DFT results

DLPNO-CCSD(T)/CBS//B3LYP-D4 plus ωB97M-V/SMD solvation with no outer waters and a literature proton hydration energy gives [Ru(NH$_3$)(H$_2$O)$_5$]²⁺(aq) ⇌ [Ru(NH$_3$)(OH)(H$_2$O)$_4$]⁺(aq) + H⁺(aq) (remark: the same calculation in ωB97M-V/SMD missed its lab check; the method's mean absolute error on like measurements is 4.4 log units) a −log₁₀ K$_a$ (T = 25 °C) of 11.4.

RPBE//rev-vdW-DF2 gives the reaction CH3CH2CH2CH* → CH3CH2CH2C* + H* on Ru(10-15) a transition-state energy relative to the adsorbed reactant of 0.07 eV.

transition-state theory on optB88-vdW//r²SCAN+rVV10 gives the reaction Hf(OiPr)4 → C12H27HfO4* + H* (by C-H scission; Hf(OiPr)4 = tetraisopropoxohafnium) at a full inhibitor layer of aniline (bound by aniline → C6H6N* + ½ H2; 2.0 per nm²) on bare W(110) surface (in-plane cell area 1.48 nm², pressure of the gas 10 Pa) (remark: not checked against measurements; with estimated vibrations) a base-10 logarithm of the unimolecular rate constant from the adsorbed state in s⁻¹ at 250 °C of -2.3.

RPBE ΔSCF on r²SCAN+rVV10 geometries predicts that a Si atom (bonded to O and 3 C) of intact adsorbed SiMe3(OMe) on bare Cu(111) (coverage 1.14 per nm²) (remark: not checked against measurements; the hole is probably overscreened in this small cell) has a core-level Si 2p3/2 binding-energy shift (relative to Si bonded to O and 3 C in gaseous SiMe3(OMe), after adding the adsorbate-free surface's work function) of -0.40 eV.

r2SCAN predicts that a Zn atom (bonded to 4 O at 1.98 to 2.01 Å) in non-crystalline InGaZnO$_4$ (sample 2, generated by quenching, no defect introduced) (remark: such values missed their lab check; a learned potential made the glass) has a ⁶⁷Zn NMR quadrupolar coupling parameter C_Q of 16.2 MHz and an asymmetry parameter of the nuclear quadrupole interaction of 0.76.

scalar-relativistic Hartree-Fock predicts that a single gas-phase pair of neutral V and Pt atoms (collision: head-on, energy: CM frame, electronic state: lowest found) (remark: not checked against measurements) has a distance of closest approach at 300 eV of 0.858 Å, a distance of closest approach at 1000 eV of 0.641 Å and a distance of closest approach at 3000 eV of 0.4592 Å.

r2SCAN gives an In atom (bonded to 5 O; 3.31 Å from the defect) at an O vacancy holding one H (charge +1; as H on metal; the missing O was bonded to 3 In and 1 Zn; nearest metals In at 2.1 Å, In at 2.2 Å, Zn at 2.4 Å, In at 2.8 Å and In at 3.4 Å) in amorphous 10:1:1 indium-gallium-zinc oxide (remark: such values missed their lab check, which had only other elements; a learned potential made the glass) a C_Q (e²qQ/h) of ¹¹⁵In of 304 MHz and an asymmetry parameter of the nuclear quadrupole interaction of 0.11.

a collision-limit estimate on CCSD(T)//PBE0-D3(BJ) gives the gas-phase reaction Hf(OMe)4(NH3) → Hf(OMe)4 + NH3 (remark: not checked against measurements) an upper-bound log10 k(p→∞) at 200 °C, with k in s⁻¹ of 10.1, an upper-bound log10 k(p→∞) at 300 °C, with k in s⁻¹ of 11.2 and an upper-bound log10 k(p→∞) at 400 °C, with k in s⁻¹ of 11.9.

r²SCAN on HSE06 geometries predicts that B on Si's site in α-quartz SiO2 (space group P3221) (charge +1, spin 1, about C2 symmetry, nucleus: O with 2 Si at 1.60 to 1.62 Å, 3.49 Å from the atom with the most spin, mean of 2 alike) (remark: a lower, rearranged state exists; HSE06, which gave the structure, may spread the hole too far; in a test radical the isotropic part was over 25% off the all-electron value) has an a$_{iso}$(¹⁷O) of -3.61 MHz and an electron–nuclear dipolar coupling constant T for ¹⁷O (A∥ = A$_{iso}$ + 2T) of -3.10 MHz.

ωB97X-D3(BJ) predicts that gaseous BMe3(PH3)⁻ (doublet, in loosely held pieces, anion of: trimethyl(phosphine)boron) (remark: the ion is at best metastable) has a q$_{Hirshfeld}$(B) of -0.02 e and a Hirshfeld spin population on the B atom of 0.15.

transition-state theory on r²SCAN-D4//PBE0-D3(BJ) predicts that the gas-phase reaction Sb(iBu)3 → SbH(iBu)2 + Me2C=CH2 (remark: not checked against measurements) has a log10 k∞ (s⁻¹) at 200 °C of -11.5, a log10 k∞ (s⁻¹) at 300 °C of -7.0 and a log10 k∞ (s⁻¹) at 400 °C of -3.8.

HSE06 predicts that P on Si's site in β-Si3N4 (space group P63/m) (net spin 1 μB at charge 0 and 0 μB at charge -1, in a metastable form at charge 0) (remark: one charge is never the lowest (negative U); it has rearranged away from the named sites; such energies were too low in their lab check) has a vertical absorption energy for exciting an electron from the defect at charge -1 to the conduction band of 4.80 eV and a vertical emission energy for recombination of a valence band hole with the defect in charge state -1 of 0.96 eV.

PBEsol gives Ti at the Σ13 (510)[001] symmetric tilt grain boundary in bcc Mo (one solute atom per 0.76 nm²) (remark: the same calculation in r2SCAN missed its lab check) an energy change on moving the solute from a substitutional site in bulk Mo to the most stable segregation site of -0.06 eV.

optB88-vdW//rev-vdW-DF2 predicts that the reaction Al(N(CH3)2)(CH3)2* → Al(CH3)2* + N(CH3)2* on Al-terminated Al3Ti(110) (remark: the same calculation in rev-vdW-DF2 missed its lab check; only an estimate, as no saddle converged; further bonds break past the saddle) has a transition-state energy relative to the adsorbed reactant of 0.70 eV and a transition-state energy relative to the gas-phase reactant of -0.98 eV.

RPBE//rev-vdW-DF2 gives the Ta(CH$_3$O)_ads → Ta_ads + CH$_3$O_ads step on the Al-terminated Al$_3$Ta(110) surface (remark: this method puts whole depositions too far uphill) an energy change of the surface reaction, each species adsorbed on its own of 0.89 eV.

PBEsol predicts that polar orthorhombic ZrO$_2$ (space group Pca2_1) with 12.5% of the cations replaced by La and 6.25% of the anions replaced by F (fully relaxed Zr$_{28}$La$_4$O$_{60}$F$_4$ supercell, one special quasi-random structure) (remark: not checked against measurements) has a polycrystalline bulk modulus in the Hill approximation of 187 GPa and a shear modulus G (VRH) of 85 GPa.